First-principles data

CoCu(11-20) surface [R-3m], 6.2 Å thick film / AM05 / density of states within about 0.2 eV of the Fermi energy 0.994 states/eV per atom / spin polarization near the Fermi level -71.68 % / largest local magnetic moment (spin contribution) 1.843 μ_B
WSBr [F-43m], (001) surface, 10.1 Å film / HSE06@PBE / valence band maximum below the vacuum level 4.87 eV
CdTaVO6 [Cm], (010) surface, 7.4 Å film / PBE / EA 4.41 eV
Mo3Co3Ge2Si2 [Pm] / r2SCAN+rVV10 / density of states within about 0.4 eV of the Fermi energy 0.799 states/eV per atom
ZrSn3Se3S5 [P1] / PBE+D3(BJ) / electron effective mass 0.48 mₑ
Li2Sn5 [P4/mbm] / PBEsol (remark: doubtful) / density of states within about 0.4 eV of the Fermi energy 0.332 states/eV per atom
Sn3S2Se4 [C2/m], two-dimensional crystal, 1-layer / PBE+rVV10L / EA 5.21 eV
CoAl6(1 0 0) surface [C2/m], 4.3 Å thick film / PBE / theoretical energy gap 0.00 eV
CdHgZn2S4 [P3m1], neutral Cd-on-Hg antisite defect (Cd_Hg), 32 atoms per supercell / PBEsol / average outward movement of the atoms coordinating the defect site -0.024 Å / greatest distance moved by any host atom 0.044 Å
monoclinic aluminum niobate(0 0 1) surface, 6.2 Å thick film / HSE06@PBE / theoretical energy gap 5.75 eV
Mg3Al2O6 [R3m], N substituting for O (site 1 of 6), 16.7% N / PBE / theoretical max. energy gap near E_F 1.493 eV / theoretical highest occupied to lowest unoccupied eigenvalue gap 0.000 eV
alpha-molybdenum digermanide(0 1 0) surface, 5.2 Å thick film / PBE / ⟨d_NN⟩ 2.531 Å / extent of the slab's atomic coordinates along the surface normal 3.973 Å / smallest interatomic separation 2.447 Å
Pb4SnTe5 [C2/m], neutral Sn-on-Pb antisite defect (Sn_Pb) (site 1 of 2), 30-atom supercell, elemental reference states / LDA (remark: doubtful: it includes the strain energy of another functional's geometry) / formation enthalpy 0.23 eV
CdO [Fm-3m] / SevenNet-l3i5 (machine-learned potential) / Voigt–Reuss–Hill shear modulus 42.17 GPa / VRH Young's modulus 113.9 GPa / c11 180.0 GPa / c12 101.1 GPa / c44 44.09 GPa / Poisson's ratio from the Hill-averaged bulk and shear moduli 0.351
Si2CN4(1 0 0) surface [Aea2], 11.1 Å thick film / PBE0@PBE / theoretical energy gap 5.87 eV
GeSiO4(0 1 0) surface [Cmmm], 6.2 Å thick film / rev-vdW-DF2 / EA 5.87 eV
ZrNiGe2(1 0 0) surface [Pmn21], 5.9 Å thick film / RPBE / density of states within about 0.2 eV of the Fermi energy 0.669 states/eV per atom
HfMoP(10-10) surface [P-62m], 12.0 Å thick film / PBE (remark: doubtful) / density of states within about 0.2 eV of the Fermi energy 0.560 states/eV per atom
Ca4Se3O [Pm-3m] / PBEsol / bulk elastic modulus 57 GPa
Li2PNbS6 [R3] / HSE06@PBE / theoretical energy gap 1.71 eV
YSc2Al2N5 [Immm] / PET-MAD-S 1.6 (machine-learned potential) / highest Γ-point phonon frequency of the simulation cell 751.8 cm-1
ZnSiO3 (zinc metasilicate) [C2/m], (1 0 0) surface, 10.0 Å thick film / PBE / surface energy per unit area 1.38 J/m^2
Ti [P6/mmm], (0001) surface, 3.7 Å film / PET-MAD-S 1.6 (machine-learned potential) / surface energy per unit area 2.09 J/m^2 [expt.: Ti (P63/mmc): mean surface energy = 1.7 J/m²]
pseudobrookite-type magnesium dititanate(0 0 1) surface, 10.1 Å thick film / PBE / valence band maximum below the vacuum level 6.11 eV
CrFe2Al [Fm-3m] / MACE-MPA-0 (machine-learned potential) / formation energy per atom -0.17 eV atom⁻¹
In3PSb2 [P3m1], Mg at the In position (Mg_In) (next to 1 P and 3 Sb), 1 in every 12 substituted / PBE+D3(BJ) (remark: doubtful: the cell isn't fully relaxed) / density of states within about 0.4 eV of the Fermi energy 0.151 states/eV per atom
PbSnTe2(1 1 0) surface [P4/mmm], 9.6 Å thick film / LDA (remark: doubtful: it includes the strain energy of another functional's geometry) / surface energy per unit area 0.32 J/m^2
ScGe2SbSe5 [P3m1], two-dimensional crystal, 1-layer / HSE06 (remark: doubtful) / EA 4.07 eV
InGaS3 [R3c] / PBE+D3(BJ) / hole effective mass (harmonic mean over directions) 0.636 mₑ
WMoSe2Te2 [P3m1], As substituting for Se (next to 3 Mo), 1 in 8 / rev-vdW-DF2 / cell parameter a 3.428 Å / c lattice constant 13.42 Å / average nearest-neighbor distance at the 3-coordinate dopant site 2.536 Å / relative change in mean atomic volume -0.695 %
Mn2Fe3 [Immm] / PET-OMat-S (machine-learned potential) / Voigt–Reuss–Hill shear modulus 77.82 GPa / VRH Young's modulus 199.2 GPa
BaSeO3 (barium selenite) [P21/m], (0 1 0) surface, 8.5 Å thick film / PBE0@PBE / theoretical energy gap 5.80 eV